{"formula": "Ba6Mg2MnZrMo2O18", "sg": "I4/mmm, #139", "xc": "r2SCAN+U", "maximum on-site magnetic moment [μ_B]": 2.61, "magnetisation μ0M [T]": 0.00, "energy advantage of parallel spin alignment over the best alternative arrangement [meV per magnetic atom]": -5.7}
{"formula": "YFe2Co5B2", "sg": "Cmmm, #65", "xc": "DFT-r2SCAN", "remark": "the magnetic order is undecided", "maximum on-site magnetic moment [μ_B]": 2.99, "magnetisation μ0M [T]": 0.00, "spin polarization ratio at the Fermi energy (absolute value) [%]": 0.00, "energy advantage of parallel spin alignment over the best alternative arrangement [meV per magnetic atom]": -3}
{"formula": "LuMnB2", "sg": "Pnma", "xc": "DFT-r2SCAN", "maximum on-site magnetic moment [μ_B]": 2.70, "magnetisation μ0M [T]": 0.00, "spin polarization ratio at the Fermi energy (absolute value) [%]": 0.00, "energy advantage of parallel spin alignment over the best alternative arrangement [meV per magnetic atom]": -25}
{"formula": "Ca2ZnMnO5", "sg": "Ima2, #46", "xc": "SCAN", "maximum on-site magnetic moment [μ_B]": 2.33, "magnetisation μ0M [T]": 0.00, "energy advantage of parallel spin alignment over the best alternative arrangement [meV per magnetic atom]": -38}
{"formula": "Al2Ti7O15", "sg": "C2/m, #12", "xc": "DFT-r2SCAN", "remark": "the magnetic order is undecided", "maximum on-site magnetic moment [μ_B]": 0.40, "magnetisation μ0M [T]": 0.15, "spin polarization ratio at the Fermi energy (absolute value) [%]": 89, "energy advantage of parallel spin alignment over the best alternative arrangement [meV per magnetic atom]": 2}
{"formula": "RaCuO2", "sg": "P42/mmc, #131", "xc": "r2SCAN+U", "maximum on-site magnetic moment [μ_B]": 0.50, "magnetisation μ0M [T]": 0.00, "energy advantage of parallel spin alignment over the best alternative arrangement [meV per magnetic atom]": -92}
{"formula": "LaCo3Ga4", "sg": "P4/mmm", "xc": "DFT-r2SCAN", "maximum on-site magnetic moment [μ_B]": 1.47, "magnetisation μ0M [T]": 0.00, "spin polarization ratio at the Fermi energy (absolute value) [%]": 0.00}
{"formula": "K24Ir8O33", "sg": "Fmm2", "xc": "r2SCANh", "remark": "the magnetic order is undecided", "maximum on-site magnetic moment [μ_B]": 0.67, "magnetisation μ0M [T]": 0.04, "energy advantage of parallel spin alignment over the best alternative arrangement [meV per magnetic atom]": 0.0}
{"formula": "PaFe4P12", "sg": "Im-3, #204", "xc": "DFT-r2SCAN", "maximum on-site magnetic moment [μ_B]": 0.77, "magnetisation μ0M [T]": 0.05, "energy advantage of parallel spin alignment over the best alternative arrangement [meV per magnetic atom]": 5}
{"formula": "KGdCuWO6", "sg": "P21, #4", "xc": "DFT-r2SCAN", "maximum on-site magnetic moment [μ_B]": 6.84, "magnetisation μ0M [T]": 0.00, "energy advantage of parallel spin alignment over the best alternative arrangement [meV per magnetic atom]": -7}
{"formula": "Cr11FeSi24", "sg": "C222, #21", "xc": "DFT-r2SCAN", "maximum on-site magnetic moment [μ_B]": 1.60, "magnetisation μ0M [T]": 0.00, "energy advantage of parallel spin alignment over the best alternative arrangement [meV per magnetic atom]": -13}
{"formula": "Ti2ZnSb3", "sg": "Fmm2, #42", "xc": "DFT-r2SCAN", "remark": "the magnetic order is undecided", "maximum on-site magnetic moment [μ_B]": 0.40, "magnetisation μ0M [T]": 0.00, "spin polarization ratio at the Fermi energy (absolute value) [%]": 0.00, "energy advantage of parallel spin alignment over the best alternative arrangement [meV per magnetic atom]": -1}